Computed values

compound & system & functional & remark & result \\
\hline
gas-phase protolysis CoCp(CO)2 + HCl → CoCl(CO)2 + CpH & - & transition-state theory with Eckart tunneling on PW6B95-D3(BJ)//ωB97X-D3(BJ) & the same calculation in ωB97M-V missed its lab check on rates; needs a change of spin, so may be far slower & log10(k_∞/cm³ molecule⁻¹ s⁻¹) at 100 °C on the triplet surface -20.8; log10(k_∞/cm³ molecule⁻¹ s⁻¹) at 200 °C on the triplet surface -19.0; log10(k_∞/cm³ molecule⁻¹ s⁻¹) at 300 °C on the triplet surface -17.8; log10(k_∞/cm³ molecule⁻¹ s⁻¹) at 400 °C on the triplet surface -16.9 \\
vapor-phase ligand metathesis of SiH2I2 with Zn(C2H5)2 giving SiHI2CH2CH3 and ZnH(C2H5) & - & transition-state theory with Eckart tunneling on PBE0-D3(BJ)//ωB97X-D3(BJ) & not checked against measurements & log10 k_HPL at 100 °C (k in cm³/molecule/s) -29.5; log10 k_HPL at 200 °C (k in cm³/molecule/s) -26.5; log10 k_HPL at 300 °C (k in cm³/molecule/s) -24.6; log10 k_HPL at 400 °C (k in cm³/molecule/s) -23.2 \\
gas-phase oxidative addition CoCp(CO) + CH3OH → CoH(CH3O)Cp(CO) & - & transition-state theory with Eckart tunneling on PW6B95-D3(BJ)//ωB97X-D3(BJ) & the same calculation in ωB97M-V missed its lab check on rates; needs a change of spin, so may be far slower; may be far slower at low pressure & log10 of the singlet-channel high-pressure limiting rate coefficient in cm³ molecule⁻¹ s⁻¹ at 100 °C -30.5; log10 of the singlet-channel high-pressure limiting rate coefficient in cm³ molecule⁻¹ s⁻¹ at 200 °C -27.3; log10 of the singlet-channel high-pressure limiting rate coefficient in cm³ molecule⁻¹ s⁻¹ at 300 °C -25.2; log10 of the singlet-channel high-pressure limiting rate coefficient in cm³ molecule⁻¹ s⁻¹ at 400 °C -23.7 \\
gas-phase reaction Ru(C2H5)Cp(CO) + Si(OH)(OSiH3)3 → RuH(OSi(OSiH3)3)(C2H5)Cp(CO) & second reactant: a molecular model of a lone silanol; surface modeled: silica & transition-state theory with Eckart tunneling on PW6B95-D3(BJ)//ωB97X-D3(BJ) & not checked against measurements & log10 k_HPL at 100 °C (k in cm³/molecule/s) -26.7; log10 k_HPL at 200 °C (k in cm³/molecule/s) -24.8; log10 k_HPL at 300 °C (k in cm³/molecule/s) -23.6; log10 k_HPL at 400 °C (k in cm³/molecule/s) -22.6 \\